Simulation summary

Compound  Space group  System  Method  Remark  Highest phonon wavenumber at q = 0 (without LO–TO splitting) [cm-1]
Ca2Y2AgAuTe6  Amm2  +1% biaxial strain in the (001) plane  r2SCAN  without LO-TO splitting  177
Zn2BiS  R-3m  -  HSE06  without LO-TO splitting  171
L12 MnNi3  Pm-3m  +2% uniaxial strain along [001]  HSE06  without LO-TO splitting  290
PbSnSSe  R3m  +2.4% biaxial strain in the (0001) plane, other dimensions held  PET-OMat-S (machine-learned potential)  without LO-TO splitting  205